Simulation summary

In2Rh2O7 [Fd-3m]; r2SCAN meta-GGA; T_Curie: 260 K; magnetic ordering temperature in the mean-field approximation: 337 K; paramagnetic Curie temperature θ_p: 337 K; width of the magnon spectrum: 218 meV
cubic NbSnV4 [F-43m]; r2SCAN meta-GGA; T_Curie: 11 K; magnetic ordering temperature in the mean-field approximation: 17 K; paramagnetic Curie temperature θ_p: 17 K; width of the magnon spectrum: 68 meV